DFT results

Task: estimate the HSE06 on r2SCAN geometries result for C-substituted AlN (P63mc, Al-site dopant fraction 2.78%, dopant concentration 1.3×10²¹ cm⁻³) (periodic neutral dopants, r2SCAN lattice of the undoped material, dopant site symmetry m, SOC not included) (remark: not checked against measurements).
Answer: calculated ⟨EIB⟩ − EV of the lowest majority-spin gap impurity band 0.84 eV, calculated bottom of the lowest in-gap impurity band (majority spin) above the VBM 0.71 eV, calculated top of the lowest majority-spin impurity band in the gap above the valence band edge 0.92 eV, occupancy f of the lowest majority-spin impurity band (IB) in the gap 100 %, share on C of the lowest majority-spin impurity band in the gap 1 % and projection onto C's neighbours of the lowest-lying spin-majority in-gap impurity band 68 %

Q: What does HSE06 on r2SCAN geometries give for rutile GeO2 (P42/mnm) doped with W on 6.25% of the Ge sites (2.2×10²¹ cm⁻³) (neutral dopant superlattice, lattice fixed at the undoped r2SCAN value, D2h site, without SOC) (remark: not checked against measurements; another form is close in energy, and other methods may prefer it)?
A: The calculated ⟨EIB⟩ − EV of the lowest majority-spin gap impurity band is 2.02 eV, the calculated bottom of the lowest in-gap impurity band (majority spin) above the VBM is 1.90 eV, the calculated top of the lowest majority-spin impurity band in the gap above the valence band edge is 2.09 eV, the occupancy f of the lowest majority-spin impurity band (IB) in the gap is 100 %, the share on W of the lowest majority-spin impurity band in the gap is 77 % and the projection onto W's neighbours of the lowest-lying spin-majority in-gap impurity band is 7 %.

Q: What does TASK on r2SCAN geometries give for Re-substituted ZnO (P63mc, Zn-site dopant fraction 2.78%, dopant concentration 1.2×10²¹ cm⁻³) (periodic charge-neutral dopants, lattice of the undoped crystal from r2SCAN, site point group 1, no spin-orbit coupling) (remark: not checked against measurements; another form is close in energy, and other methods may prefer it)?
A: The calculated ⟨EIB⟩ − EV of the lowest majority-spin gap impurity band is 0.27 eV, the calculated bottom of the lowest in-gap impurity band (majority spin) above the VBM is 0.25 eV, the calculated top of the lowest majority-spin impurity band in the gap above the valence band edge is 0.29 eV, the occupancy f of the lowest majority-spin impurity band (IB) in the gap is 100 %, the share on Re of the lowest majority-spin impurity band in the gap is 60 % and the projection onto Re's neighbours of the lowest-lying spin-majority in-gap impurity band is 19 %.

Task: estimate the TASK on r2SCAN+rVV10 geometries result for hexagonal 2H-MoSe2 (P63/mmc) with Mo sites 4.17% occupied by Mn (6.7×10²⁰ dopants/cm³) (bulk layered host, neutral dopants in periodic supercell geometry, lattice held at undoped r2SCAN+rVV10 values, site sym. mm2, w/o SOC) (remark: not checked against measurements; another form is close in energy, and other methods may prefer it; the valence band edge is ill-defined).
Answer: calculated ⟨EIB⟩ − EV of the lowest majority-spin gap impurity band 0.21 eV, calculated bottom of the lowest in-gap impurity band (majority spin) above the VBM 0.14 eV, calculated top of the lowest majority-spin impurity band in the gap above the valence band edge 0.24 eV, occupancy f of the lowest majority-spin impurity band (IB) in the gap 100 %, share on Mn of the lowest majority-spin impurity band in the gap 8 % and projection onto Mn's neighbours of the lowest-lying spin-majority in-gap impurity band 13 %